- cubic barium zirconate (space group Pm-3m, #221), under biaxial strain of +1% in the (110) plane: DFT-PBEsol calculated density 6.159 g/cc, ⟨dNN⟩ 2.271 angstrom, shortest Zr–neighbor distance in the first coordination shell 2.099 angstrom, longest Zr–neighbour distance in the first coordination sphere 2.116 angstrom, (110) out-of-plane strain -0.677 %; vs measured: unstrained BaZrO3 (cubic, Pm-3m): density 6.26 g/cm³ (theoretical density)
- In₆MoO₁₂ (space group R-3, #148): DFT-PBEsol calculated density 6.934 g/cc, ⟨dNN⟩ 2.020 angstrom, length of lattice vector a 9.514 angstrom, c 8.953 angstrom, ⟨d⟩ from the Mo site to its 6 NNs 1.924 angstrom
- hcp iron (space group P6₃/mmc, #194): DFT-PBEsol calculated density 9.450 g/cc, ⟨dNN⟩ 2.378 angstrom, length of lattice vector a 2.429 angstrom, c 3.840 angstrom, ⟨d⟩ from the Fe site to its 12 NNs 2.404 angstrom; vs measured: Fe (Im-3m): density 7870 kg/m³, or 7.87 g/cm³ (at STP)
- 2H-silicon carbide (space group P6₃mc, #186), input structure: wurtzite (B4): DFT-PBE calculated density 3.155 g/cc, ⟨dNN⟩ 1.896 angstrom, length of lattice vector a 3.097 angstrom, c 5.083 angstrom, shortest Si nearest-neighbor distance 1.896 angstrom; vs measured: density 3.2 g/cm³ (2H wurtzite, single crystal, X-ray density, X-ray diffraction), a = 3.08, c = 5.05 Å (2H (wurtzite))